Computed values

Task: estimate the r²SCAN result for neutral Mo on the W site (Mo_{W}) in MoS3TeW (P3m1) (vs. pure elements, 24 atoms/cell) (remark: doubtful: it includes the strain energy of another functional's geometry).
Answer: formation energy -0.51 eV